neutral Tc atom interacting with a neutral Cd atom in vacuum, lowest electronic state found, relative to the separate atoms by scalar-relativistic PBE0 (remark: not checked against measurements) => E_int at R = 2.4 Å 0.053 eV, E_int at R = 2.6 Å -0.371 eV
4H-carborundum, Co substituting for Si, 4H polytype, charge -2, spin 3/2, on the hexagonal site of Si, about C3v symmetry, nucleus: C with 3 Si at 1.82 to 1.83 Å and 1 Co at 2.02 Å, 2.02 Å from the atom with the most spin, mean of 3 alike by PBEsol on HSE06 geometries => carbon-13 contact hyperfine coupling 1.10 MHz, b(¹³C) (where A∥ = a + 2b) 3.13 MHz, atomic spin population (Voronoi partitioning) 0.116 electrons
Ru atom dissolved interstitially in amorphous La2O3, charge +3, mean over cells' lowest sites by r2SCAN (remark: a learned potential made the glass) => electrons lost by Ru according to Bader charge analysis 1.35 e, total magnetisation 2.3 Bohr magnetons
amorphous In-Ga-O with In:Ga = 1:1, In atom (bonded to 6 O; 2.61 Å from the defect) at interstitial H (charge +1; as a hydroxyl; nearest metals In at 2.6 Å, In at 2.7 Å, In at 2.7 Å, In at 3.0 Å and Ga at 3.0 Å) by HSE06 on r2SCAN geometries (remark: such values missed their lab check, which had only other elements; a learned potential made the glass; includes a lasting rearrangement of the glass) => ¹¹⁵In nuclear quadrupole coupling constant (C_Q) -102 MHz
amorphous In-Ga-O with In:Ga = 1:5, Ga atom (bonded to 5 O; 2.54 Å from the defect) at interstitial H (charge +1; as a hydroxyl; nearest metals Ga at 2.5 Å, Ga at 2.5 Å, Ga at 2.7 Å, Ga at 2.8 Å and Ga at 3.1 Å) by HSE06 on r2SCAN geometries (remark: such values missed their lab check; a learned potential made the glass) => quadrupole interaction constant C_Q of the ⁷¹Ga nucleus 11.0 MHz
a-InGaZnO4 obtained at a quenching rate of 270 K ps⁻¹, O atom (bonded to 3 In; 2.88 Å from the defect) at an O vacancy holding one H (charge -1; as H on metal; the missing O was bonded to 1 In, 1 Ga and 2 Zn; nearest metals Ga at 1.9 Å, Zn at 2.4 Å, Zn at 2.5 Å, In at 2.9 Å and Ga at 3.4 Å) by HSE06 on r2SCAN geometries (remark: such values missed their lab check; a learned potential made the glass; it may ionize in a larger cell; metals trap two of the electrons, and in HSE06 such forms are almost never as stable as charge +1) => ¹⁷O quadrupolar coupling constant C_Q 4.73 MHz
Si0.5Ge0.5(100)-(2×1), with one H on each dimer atom, after adsorbing 3.3 O per nm², removal of one surface atom as GeO(g), 1.23 nm² cell by r2SCAN+rVV10 (remark: not checked against measurements; a rebuilt layer, which a real surface needn't reach; an upper bound; one random arrangement of the alloy) => energy cost of removal at the easiest site found, with any ligands abstracted from the surface 5.26 eV
TiI4 adsorbed on Si-terminated C54-TiSi2(111) by rev-vdW-DF2 (remark: this method missed its lab check; some starts fell apart, so it may be short-lived) => adsorption energy ΔE_ads (exothermic negative) -1.50 eV, formation energy (reference species: Ti(s), HI(g), H2(g)) -5.99 eV
reaction Ni(acac)2(g) + 5 AlH3(N(CH3)3)(g) → NiAl3(s) + 2 AlH2(acac)(g) + 5 N(CH3)3(g) + 11/2 H2(g), acac: acetylacetonate by optB88-vdW//rev-vdW-DF2 (remark: this method missed its lab check, putting depositions too far uphill) => electronic energy of reaction -3.60 eV, reaction free energy ΔG(T = 200 °C, p_i = 1 bar for each gas) -7.81 eV, reaction free energy ΔG(T = 300 °C, p_i = 1 bar for each gas) -8.62 eV, reaction free energy ΔG(T = 400 °C, p_i = 1 bar for each gas) -9.43 eV
H-capped silicon (100)-(2×1) surface, one H on each atom of the dimers, reaction MoCl5 → MoCl5* (in which the surface's Si-Si bond parts), 1.18 nm² cell, gas at 10 Pa by transition-state theory on rev-vdW-DF2//r2SCAN+rVV10 (remark: this method missed its lab check on sticking probabilities; a spin crossing wasn't calculated; a structure isn't fully relaxed; other bonds change too; with estimated vibrations) => common logarithm of the forward reaction rate coefficient (per second, from the adsorbed state) at 250 °C 2.2
hexafluoroacetylacetone (enol) adsorbed on bare RuO2(110), coverage 0.85 per nm², intact by r2SCAN+rVV10 (remark: the slab's magnetism is unchecked; the slab's magnetism is probably much exaggerated; at best metastable, as a reacted form is lower in r2SCAN+rVV10) => substrate deformation energy E_def,sub 0.63 eV, adsorbate distortion energy 3.10 eV, interaction energy of adsorbate and substrate frozen in their adsorbed geometries -6.17 eV, nonlocal dispersion component of E_ads -0.80 eV
amorphous Ga-Zn-O with Ga:Zn = 1:2, O atom (neighbours Zn at 1.90 Å (which has 4 O), Zn at 1.91 Å (3 O), Zn at 1.93 Å (4 O); 2.94 Å from the defect) at an O vacancy holding two H (charge 0; as two H on metals; the missing O was bonded to 1 Ga and 3 Zn; nearest metals Zn at 1.6 Å, Ga at 1.9 Å, Zn at 1.9 Å, Zn at 3.0 Å and Zn at 3.2 Å) by HSE06 ΔSCF on r2SCAN geometries (remark: not checked against measurements; a learned potential made the glass) => E_B(O 1s) − ⟨E_B(O 1s, defect-free film)⟩ -1.24 eV
bare Pnma-NiSi(010) (shortest cell edge along b), intact adsorbed aniline, coverage 0.89 per nm² by r2SCAN on r2SCAN+rVV10 geometries (remark: the thin slab distorts; the surface is metastable, as it has a lower form) => work function of the adsorbate-covered surface 3.65 eV
N impurity at the Σ5 (310)[001] symmetric tilt grain boundary in face-centered cubic Ir, one solute atom per 0.94 nm² by r2SCAN (remark: this method missed its lab check) => min E_seg vs. interstitial solute in bulk Ir (E_seg < 0: segregation favored) -1.53 eV
monoclinic HfO2 [P21/c], interstitial Hf, net spin 1 μB at charge +1 and 0 μB at charge 0, in a metastable form at charge 0 by HISS (remark: this method missed its lab check) => charge-state transition level (+1/0) referenced to the VBM 5.69 eV, charge-state transition level (+1/0) under the CBM 0.88 eV
2H-tungsten(IV) selenide [P63/mmc], C substituting for W, with the pure elements as reservoirs by rev-vdW-DF2 with HSE06 band edges (remark: not checked against measurements) => defect formation energy at mid-gap 6.75 eV, lowest-formation-energy charge state at midgap -1 e
dissociation of adsorbed RuO(acac) into adsorbed RuO and adsorbed acetylacetonate on the (10-15) surface of Ru, acac: acetylacetonate by harmonic transition-state theory on r2SCAN+rVV10//rev-vdW-DF2 (remark: the same calculation in rev-vdW-DF2 missed its lab check on barriers) => log10 of the forward rate constant in s⁻¹ at 200 °C 3.9, log10 of the forward rate constant in s⁻¹ at 300 °C 5.6, log10 of the forward rate constant in s⁻¹ at 400 °C 6.8, base-10 logarithm of the per-site reverse rate constant in s⁻¹ at 300 °C and unit coverages 1.8
amorphous Ga2O3 (a-Ga2O3), O atom (neighbours Ga at 1.79 Å (which has 3 O), Ga at 1.90 Å (5 O), Ga at 2.21 Å (5 O); 2.64 Å from the defect) at an O vacancy holding one H (charge 0; as H on metal; the missing O was bonded to 3 Ga; nearest metals Ga at 1.1 Å, Ga at 1.8 Å, Ga at 3.0 Å, Ga at 3.5 Å and Ga at 3.7 Å) by r2SCAN (remark: a learned potential made the glass; this form is never the stable one in HSE06) => local s spin magnetization inside the PAW sphere 0.004 electrons, p-orbital spin population in the atom's PAW sphere 0.091 electrons
layer of SiCl adsorbed on the silicon-terminated (210) face of HfSi (indexed with b < c < a), 1.07 nm² cell by r2SCAN+rVV10//rev-vdW-DF2 (remark: not checked against measurements) => adsorbate formation energy, averaged over all adsorbates at 0.9/nm², with respect to SiH4(g), HCl(g) and H2(g) -1.24 eV, adsorbate formation energy, averaged over all adsorbates at 3.7/nm², with respect to SiH4(g), HCl(g) and H2(g) -1.37 eV, adsorbate formation energy, averaged over all adsorbates at 4.7/nm², with respect to SiH4(g), HCl(g) and H2(g) -1.33 eV, adsorbate formation energy, averaged over all adsorbates at 6.5/nm², with respect to SiH4(g), HCl(g) and H2(g) -1.30 eV, adsorbate formation energy, averaged over all adsorbates at 9.4/nm², with respect to SiH4(g), HCl(g) and H2(g) -1.08 eV, adsorbate formation energy, averaged over all adsorbates at 11.2/nm², with respect to SiH4(g), HCl(g) and H2(g) -0.85 eV
amorphous SiO2 surface bearing 4.1 OH groups per nm², reaction O-H* + Ru(EtCp)2 → O-Ru(EtCp)* + EtCpH (Ru(EtCp)2 = bis(ethylcyclopentadienyl)ruthenium) at a full inhibitor layer of 1,3-dimethylimidazol-2-ylidene (bound by IMe + H* → C5H9N2*; 0.7 per nm²), 1.45 nm² cell by HSE06-D3(BJ)//r2SCAN+rVV10 (remark: not checked against measurements; one patch of a glass that a learned potential made; the slab has a lower form) => E_TS − E(separated reactants) 1.16 eV, activation barrier relative to the adsorbed state 2.19 eV, energy of the adsorbed products relative to the separated reactants 0.28 eV, overall reaction energy, separated reactants to separated products 1.97 eV
unsupported (111) nanosheet comprising 3 cationic layers of orthorhombic Pca21-Hf0.5Zr0.5O2, polar axis c, Hf and Zr in alternate planes, 1×2 cell, with 1 × (O²⁻ added on the positive face and O²⁻ taken off on the negative face) per 91 Å² cell by r2SCAN+rVV10 (remark: not checked against measurements) => film-center polar displacement along the bulk polar direction divided by the bulk polar displacement 91 %, magnitude of the in-plane cation–anion polar displacement at the film center 0.214 Å, relative cation–anion displacement at the centre of the film (positive for cations shifted towards the positive surface) 0.152 Å
a-InGaZnO (In:Ga:Zn = 1:1:2), Zn atom (neighbours O at 1.87, 1.88 and 2.06 Å; nearest metal In at 2.81 Å; 2.02 Å from the defect) at an O vacancy (charge +1; the missing O was bonded to 3 In and 1 Zn; nearest metals In at 2.0 Å, Zn at 2.0 Å, In at 2.4 Å, In at 2.8 Å and Zn at 3.7 Å) by r2SCAN (remark: a learned potential made the glass; this form is never the stable one in HSE06) => local s spin magnetization inside the PAW sphere 0.020 electrons, p-orbital spin population in the atom's PAW sphere 0.035 electrons, l = 2 spin population in the atom's PAW augmentation sphere 0.016 electrons
amorphous Ga-Zn-O with Ga:Zn = 5:1, Zn atom (neighbours O at 1.91, 2.00, 2.06, 2.16 and 2.34 Å; nearest metal Ga at 2.81 Å; 6.13 Å from the defect) at an O vacancy holding one H (charge 0; as H on metal; the missing O was bonded to 3 Ga; nearest metals Ga at 1.8 Å, Ga at 1.9 Å, Ga at 2.3 Å, Ga at 2.9 Å and Ga at 3.3 Å) by LAK on r2SCAN geometries (remark: not checked against measurements; a learned potential made the glass; the isotropic part lacks core polarization; this form is never the stable one in HSE06) => isotropic ⁶⁷Zn hyperfine coupling constant 33.9 MHz, smallest-magnitude principal value of the ⁶⁷Zn hyperfine tensor 32.6 MHz, principal value of A(⁶⁷Zn) with the second-largest magnitude 33.4 MHz, ⁶⁷Zn hyperfine tensor eigenvalue of greatest magnitude 35.8 MHz
gas-phase reaction Hf(NMe2)(OiPr)3 → Hf(NMe2)(OiPr)2 + OiPr by a collision-limit estimate on CCSD(T)//PBE0-D3(BJ) (remark: not checked against measurements) => log₁₀ of the upper-bound high-pressure-limit rate coefficient in s⁻¹ at 200 °C -36.4, log₁₀ of the upper-bound high-pressure-limit rate coefficient in s⁻¹ at 300 °C -26.5, log₁₀ of the upper-bound high-pressure-limit rate coefficient in s⁻¹ at 400 °C -19.6
Si substituting for Co at the coincidence interface of Si-terminated CoSi2(111) with bcc Ta(110), one antisite atom per 1.22 nm², matched at 5:8 surface cells, rotated by 24.7°, Ta strained by 0.5% and -1.5% by PBEsol (remark: not checked against measurements; an idealized interface, with no sites tried inside the Ta) => lowest segregation energy, referenced to a substitutional site in bulk CoSi2 (negative values favour segregation) -0.29 eV
α-In2Se3-type Ga2S3 monolayer, at +2% biaxial strain, relaxed from a polar start, fourfold metal below and sixfold above by r2SCAN+rVV10 (remark: not checked against measurements) => VBM vs. upper vacuum level (at 0.36 of Γ→M) -7.274 eV, vacuum-aligned CBM at the Gamma point (top-side vacuum reference) -5.209 eV
β-trisilicon tetranitride [P63/m], N monovacancy, on the N site with 3 Si neighbours at a mean 1.73 Å, net spin 1 μB at charge +2 and 0 μB at charge +1 by HISS (remark: one charge is never the lowest (negative U); such values missed their lab check) => vertical emission energy for radiative electron capture at charge state +2 4.14 eV, E_abs for hole photoemission to the valence band from q = +2 (vertical) 2.48 eV
polar orthorhombic (Pca21) ZrO2 with Lu on 12.5% of the cation sites and Ta on 12.5% of the cation sites, stress-free, one quasi-random Zr24Lu4Ta4O64 cell, uniform polarization reversal with oxygen crossing the cation planes, through Pbcm by LDA (remark: not checked against measurements) => energy barrier to polarisation reversal, ΔE_b 132.8 meV per formula unit, E_reversed − E_initial (dopants fixed in place) -0.5 meV per formula unit, switched charge density along c divided by two (P_s) 66.1 μC/cm2
the aqueous equilibrium [Zr(C2H4NO2)(OH)3(H2O)] ⇌ [Zr(C2H4NO2)(OH)4]⁻ + H⁺, ligand, in any protonation state: glycinate by DLPNO-CCSD(T)/CBS//B3LYP-D4 plus ωB97M-V/SMD solvation with no outer waters and a literature proton hydration energy (remark: the same calculation in ωB97M-V/SMD missed its lab check; the method's mean absolute error on like measurements is 4.4 log units) => pK_a at 25 °C 9.1
TiC (titanium(IV) carbide) [Fm-3m], vacancy-mediated Si diffusion, on C's site, paired with a vacancy of C, rich limits set by the pure elements or spontaneous vacancies, ignoring other compounds by r2SCAN (remark: this method missed its lab check; diffusion in real samples may be far faster) => activation energy of diffusion with equilibrium vacancies, Ti-rich 2.11 eV, activation energy of diffusion with equilibrium vacancies, C-rich 2.91 eV
ligand redistribution MoO2F2(g) + BH3(g) → MoH(O)2F(g) + BH2F(g) by PBE0-D3(BJ)//ωB97X-D3(BJ) (remark: not checked against measurements) => enthalpy of reaction at 298 K -24.2 kJ mol⁻¹
sinoite (disilicon dinitride oxide), complex of a H interstitial defect and Al substituting for Si, charge -1, spin 1/2, about C1 symmetry, nucleus: Si with 1 O at 1.64 Å and 3 N at 1.68 to 1.74 Å, 3.1 Å from the atom with the most spin by HSE06 (remark: this charge is never the stable one; the isotropic part lacks core polarization) => isotropic part of the ²⁹Si hyperfine tensor 1.28 MHz, anisotropic ²⁹Si hyperfine constant b (A∥ = a + 2b) -0.54 MHz